DFT results

S at the Σ3 symmetric tilt GB (coherent twin, plane (112), axis [1-10]) in bcc W, solute in place of W, solute density per area 2.71 nm⁻² | r2SCAN + Landauer transport (remark: this method missed its lab check on pure metals' clean boundaries; may not be converged) | added area-specific resistance vs. the undoped boundary: 0.33 fΩ m² | specific resistance (resistance × area): 1.33 fΩ m² | electron reflection coefficient R (mean): 52.6 % | Landauer conductance per unit area: 0.3968 ×10¹⁵ S/m²
Ti at the Σ19 (331)[1-10] symmetric tilt grain boundary in fcc Cu, substituting for Cu, 0.9 solute atoms per nm² | LAK + Landauer transport (remark: the same calculation in r2SCAN missed its lab check on pure metals' clean boundaries; may not be converged) | added area-specific resistance vs. the undoped boundary: 0.137 fΩ m² | specific resistance (resistance × area): 0.401 fΩ m² | electron reflection coefficient R (mean): 31.6 % | Landauer conductance per unit area: 0.7888 ×10¹⁵ S/m²
F at the symmetric tilt GB in hcp Ru with boundary plane (11-24) and tilt axis [1-100], solute in place of Ru, solute density per area 3.1 nm⁻² | LAK + Landauer transport (remark: the same calculation in r2SCAN missed its lab check on pure metals' clean boundaries; may not be converged) | added area-specific resistance vs. the undoped boundary: 0.128 fΩ m² | specific resistance (resistance × area): 0.877 fΩ m² | electron reflection coefficient R (mean): 60.8 % | Landauer conductance per unit area: 0.6931 ×10¹⁵ S/m²
C-decorated Σ3(111)/[1-10] coherent twin GB in fcc-Ir, interstitial solute, 3.12×10¹⁴ atoms/cm² | LAK + Landauer transport (remark: the same calculation in r2SCAN missed its lab check on pure metals' clean boundaries; the solute hardly binds there; the solute's site lies off the boundary plane; may not be converged) | added area-specific resistance vs. the undoped boundary: 0.0977 fΩ m² | specific resistance (resistance × area): 0.197 fΩ m² | electron reflection coefficient R (mean): 26.8 % | Landauer conductance per unit area: 1.361 ×10¹⁵ S/m²